First-principles data

formula	symmetry	system	theory	remark	result
monoclinic ordered SnMoS₂.₅Se₁.₅	Cm	-	r²SCAN+D3(BJ)	-	volume 22.0 Å³ per atom
hexagonal Al₃As₂Sb(101̄0)	P6₃mc	film thickness 7.1 Å	HSE12s	-	calculated band gap 1.53 eV
Ni3Sn	P63/mmc	(10-10) surface, 9.1 Å film	vdW-DF3-opt2	doubtful: it includes the strain energy of another functional's geometry	surface energy 1.56 J/m²
tetragonal CoPtCu₂(100)	I4̄m2	film thickness 3.7 Å	r²SCAN	-	net magnetic moment 0.63 μB per atom
tetragonal RhPd₅(110)	P4/mmm	film thickness 7.7 Å	r²SCAN+D3(BJ)-ATM	-	work function 5.10 eV
orthorhombic Sc₄AsS₂	Cmcm	-	MACE-MPA-0 (machine-learned potential)	-	bulk modulus 98 GPa
triclinic ordered ZnS₀.₁Te₀.₉	P1	V_{Te}[0] defect (site 5 of 9), 40-atom supercell, referenced to the pure elements	r²SCAN	-	formation energy 3.22 eV
rhombohedral Mo₃Te₄	R3̄	substitutional vanadium impurity at the Mo site, on 1 of 12 sublattice sites	r²SCAN	-	substitution energy 0.03 eV
CsCl-type RhIn	-	Sb_{In} defect, on 1 of 16 sublattice sites	r²SCAN	-	substitution energy 0.99 eV
tetragonal ordered Cs₀.₇₅Rb₀.₂₅SrSb	I4mm	-	PET-OMAD-S (machine-learned potential)	-	formation energy -0.80 eV per atom
BaScB2O6	R-3	C substituting for B, 1 in 8	r²SCAN+D3(BJ)-ATM	-	substitution energy 0.51 eV
HfAuN	R-3m	(10-11) surface, 12.1 Å film	HSE	doubtful: the cells may differ in a second way, such as a distortion that only some of them made, so their differences needn't come from the stated change	calculated smallest direct gap 0.663 eV
tetragonal MgLa₂Co₂(101)	P4/mbm	film thickness 8.7 Å	r²SCAN	-	work function 2.37 eV
tetragonal Mg₃TaIr₄	P4/mmm	Ni_{Ir} defect, on 1 of 16 sublattice sites	GGA-PBEsol	-	lattice constant a 4.369 Å; lattice constant c 6.216 Å; mean distance from the doped site to its 8 nearest neighbours 2.665 Å; change in volume per atom -0.326 %
Ba2PN3	P-1	-	LDA	doubtful: it includes the strain energy of another functional's geometry	formation energy -1.45 eV per atom
cubic MnRuIrGe(110)	F4̄3m	film thickness 8.5 Å	r²SCAN+rVV10	-	surface energy 2.18 J/m²
trigonal ordered AlAs₀.₅Sb₀.₅(112̄0)	P3m1	film thickness 4.2 Å	LDA	-	electron affinity 3.99 eV
epsilon-Co₃N	-	F_{N} defect, on 1 of 6 sublattice sites	GGA-PBEsol	-	density of states within about 0.4 eV of the Fermi level 1.243 states/eV per atom; spin polarisation near the Fermi level -55.39 %; net spin moment of the cell 19.76 μB; largest spin moment on one atom 1.510 μB
Ca3PbCu4As4F4	I4mm	-	HSE	-	volume 17.4 Å³ per atom
monoclinic CaMgNbN₃	C2	-	GGA-PBEsol	-	volume 13.8 Å³ per atom
tetragonal BaSr₃Bi₂S	I4mm	-	r²SCAN+SOC	-	mean electron effective mass 0.26 electron masses
cubic ZrAu₂Ga(110)	Fm3̄m	film thickness 7.0 Å	GGA-PBEsol	-	work function 4.46 eV
TaNi2Al	Fm-3m	(110) surface, 6.3 Å film	HSEsol+SOC	-	density of states within about 0.2 eV of the Fermi level 0.555 states/eV per atom
rhombohedral Mg₂BeCdS₄	R3m	Mg_{Be}[0] defect (site 1 of 2), 64-atom supercell, referenced to the pure elements	r²SCAN	-	formation energy -1.52 eV